NbWSe3Te (P3m1), neutral Nb vacancy, 24-atom cell, from the pure elements / rev-vdW-DF2 / defect formation energy 4.24 eV
ordered ZnS0.6Te0.4 (C2), neutral Te vacancy, 40-atom cell, chemical potentials of the pure elements / PET-OMAD-S+D3(BJ) (machine-learned potential) / defect formation energy 3.04 eV
ordered Ga0.5Al0.5N (P3m1), neutral Ga vacancy, 36-atom cell, chemical potentials of the pure elements / DFT (PBE) / defect formation energy 7.24 eV
W4S5Se3 (P3m1), neutral Se-on-W antisite (site 3 of 4), 36-atom cell, from the pure elements / PET-OMat-S+D3(BJ) (machine-learned potential) / defect formation energy 4.69 eV
ordered Ge0.125Si0.875 (C2/m), neutral Ge-on-Si antisite defect (site 1 of 7), Ge-rich case, periodic cell with 32 atoms / optB88-vdW (remark: doubtful: it includes the strain energy of another functional's geometry) / defect formation energy 0.14 eV
GaB3P4 (P-43m), neutral Ga vacancy, 32-atom cell, from the pure elements / SevenNet-0 (machine-learned potential) / defect formation energy 0.75 eV
ordered In0.25Al0.75N (Cm), neutral Al vacancy (site 1 of 3), 32-atom cell, chemical potentials of the pure elements / DFT (PBEsol) / defect formation energy 8.96 eV
cubic SrTiO3 (Pm-3m), neutral Sr vacancy, 40-atom cell, chemical potentials of the pure elements / MACE-MPA-0 (machine-learned potential) / defect formation energy 7.68 eV
CaLaAlO4 (I4mm), neutral Ca vacancy, 35-atom cell, chemical potentials of the pure elements / DFT (PBE) / defect formation energy 8.02 eV
GaAl5P6 (C222), neutral P interstitial, 24-atom cell, chemical potentials of the pure elements / PW91 (remark: doubtful: it includes the strain energy of another functional's geometry) / defect formation energy 3.34 eV
TaWMo (P3m1), neutral Mo-on-Ta antisite defect, 27-atom cell, chemical potentials of the pure elements / DFT (PBE) (remark: doubtful) / defect formation energy 0.13 eV
Hg2Zn2S3Se (P3m1), neutral S vacancy (next to 1 Hg and 3 Zn), 32-atom cell, from the pure elements / LAK (remark: doubtful: it includes the strain energy of another functional's geometry) / defect formation energy 1.64 eV
ordered Sn0.75Ge0.25O2 (Immm), neutral Sn vacancy (site 2 of 2), 24-atom cell, chemical potentials of the pure elements / DFT (PBEsol) / defect formation energy 11.70 eV
Cu3Al (P21/m), neutral Cu vacancy (next to 5 Al and 7 Cu), 32-atom cell, Cu-rich / revPBE (remark: doubtful: it includes the strain energy of another functional's geometry) / defect formation energy 0.86 eV
Al2B4PN5 (C222), neutral O in an interstitial position, 24-atom cell, chemical potentials of the pure elements / PBEsol+D3 (remark: doubtful: it includes the strain energy of another functional's geometry) / defect formation energy 0.35 eV
WTaTe4 (P-6m2), neutral W vacancy, 24-atom cell, chemical potentials of the pure elements / r2SCAN+rVV10 (remark: doubtful: it includes the strain energy of another functional's geometry) / defect formation energy 2.45 eV